DFT results

Calculations on ordered Cd₀.₂Hg₀.₆Mg₀.₂Te (R3m, rhombohedral) (at 4.5 GPa) with DFT-HSE06 yield a calculated band gap of 0.8 eV.

With DFT-HSE06, we obtain for ordered In₀.₅Al₀.₅P₀.₅As₀.₅ (R3m, rhombohedral) a calculated band gap of 1.4 eV.